## a-In–Ga–Zn–O with cation ratio In:Ga:Zn = 3:1:1, O atom (bonded to 2 In and 1 Ga; 3.77 Å from the defect) at an O vacancy (charge 0; the missing O was bonded to 3 In; nearest metals In at 1.9 Å, In at 1.9 Å, In at 2.0 Å, Ga at 3.5 Å and In at 3.8 Å)
r²SCAN results
remark: not checked against measurements; a learned potential made the glass; with the core hole its sign may differ
initial-state O 1s binding energy relative to the average for oxygen in the defect-free film: 0.20 eV
ΔE_B(O 1s, initial state) with respect to the same site in the defect-free cell: -0.03 eV

## amorphous In-Ga-Zn oxide (In:Ga:Zn = 4:2:3), O atom (bonded to 2 In, 2 Ga and 1 Zn; 3.41 Å from the defect) at interstitial H (charge +1; as a hydroxyl; nearest metals Ga at 2.5 Å, In at 2.5 Å, In at 2.6 Å, Ga at 2.7 Å and In at 2.8 Å)
r²SCAN results
remark: not checked against measurements; a learned potential made the glass; without the cell's charged background, about 0.2 eV higher per unit of positive charge; with the core hole its sign may differ
initial-state O 1s binding energy relative to the average for oxygen in the defect-free film: -0.18 eV
ΔE_B(O 1s, initial state) with respect to the same site in the defect-free cell: 0.02 eV

## amorphous In-Ga-Zn oxide (In:Ga:Zn = 1:1:2), O atom (bonded to 2 Ga and 1 Zn; 3.22 Å from the defect) at interstitial H (charge +1; as a hydroxyl; nearest metals Zn at 2.5 Å, Zn at 2.6 Å, Zn at 2.6 Å, Zn at 2.9 Å and Zn at 3.0 Å)
r²SCAN results
remark: not checked against measurements; a learned potential made the glass; includes a lasting rearrangement of the glass; without the cell's charged background, about 0.2 eV higher per unit of positive charge; with the core hole its sign may differ
initial-state O 1s binding energy relative to the average for oxygen in the defect-free film: 0.14 eV
ΔE_B(O 1s, initial state) with respect to the same site in the defect-free cell: -0.04 eV

## low-density non-crystalline InGaZnO₄ (mass density 5.53 g/cm³), O atom (bonded to 1 In, 1 Ga and 2 Zn; 2.71 Å from the defect) at an O vacancy holding one H (charge +1; as H on metal; the missing O was bonded to 1 Ga and 3 Zn; nearest metals Ga at 1.9 Å, Zn at 2.1 Å, Zn at 2.7 Å, Zn at 3.3 Å and Zn at 3.4 Å)
r²SCAN results
remark: not checked against measurements; a learned potential made the glass; without the cell's charged background, about 0.2 eV higher per unit of positive charge; with the core hole its sign may differ
initial-state O 1s binding energy relative to the average for oxygen in the defect-free film: 0.09 eV
ΔE_B(O 1s, initial state) with respect to the same site in the defect-free cell: 0.08 eV

## a-In–Ga–Zn–O with cation ratio In:Ga:Zn = 10:1:1, O atom (bonded to 4 In; 2.65 Å from the defect) at an O vacancy holding one H (charge -1; as H on metal; the missing O was bonded to 3 In; nearest metals In at 2.1 Å, In at 2.2 Å, In at 2.3 Å, In at 2.6 Å and In at 3.6 Å)
r²SCAN results
remark: not checked against measurements; a learned potential made the glass; it may ionize in a larger cell; metals trap two of the electrons, and in HSE06 such forms are almost never as stable as charge +1; without the cell's charged background, about 0.2 eV higher per unit of positive charge; with the core hole its sign may differ
initial-state O 1s binding energy relative to the average for oxygen in the defect-free film: 0.26 eV
ΔE_B(O 1s, initial state) with respect to the same site in the defect-free cell: 0.04 eV

## amorphous In-Ga oxide (In:Ga = 2:1), O atom (bonded to 3 In; 3.09 Å from the defect) at an O vacancy (charge 0; the missing O was bonded to 1 In and 2 Ga; nearest metals Ga at 2.0 Å, In at 2.1 Å, Ga at 2.3 Å, In at 2.4 Å and In at 3.2 Å)
r²SCAN results
remark: not checked against measurements; a learned potential made the glass; with the core hole its sign may differ
initial-state O 1s binding energy relative to the average for oxygen in the defect-free film: -0.05 eV
ΔE_B(O 1s, initial state) with respect to the same site in the defect-free cell: 0.10 eV

## amorphous gallium zinc oxide with an atomic Ga:Zn ratio of 1:1, O atom (bonded to 2 Ga and 1 Zn; 3.44 Å from the defect) at an O vacancy (charge 0; the missing O was bonded to 1 Ga and 2 Zn; nearest metals Ga at 1.4 Å, Zn at 1.6 Å, Zn at 2.2 Å, Ga at 3.1 Å and Ga at 3.5 Å)
r²SCAN results
remark: not checked against measurements; a learned potential made the glass; with the core hole its sign may differ
initial-state O 1s binding energy relative to the average for oxygen in the defect-free film: -0.49 eV
ΔE_B(O 1s, initial state) with respect to the same site in the defect-free cell: -0.11 eV

## a-In–Ga–Zn–O with cation ratio In:Ga:Zn = 5:1:6, O atom (bonded to 1 In and 2 Zn; 2.84 Å from the defect) at an O vacancy holding one H (charge -1; as H on metal; the missing O was bonded to 1 In and 3 Zn; nearest metals Zn at 1.6 Å, Zn at 1.8 Å, In at 2.0 Å, Zn at 2.2 Å and Zn at 3.1 Å)
r²SCAN results
remark: not checked against measurements; a learned potential made the glass; it may ionize in a larger cell; metals trap two of the electrons, and in HSE06 such forms are almost never as stable as charge +1; without the cell's charged background, about 0.2 eV higher per unit of positive charge; with the core hole its sign may differ
initial-state O 1s binding energy relative to the average for oxygen in the defect-free film: -0.06 eV
ΔE_B(O 1s, initial state) with respect to the same site in the defect-free cell: -0.12 eV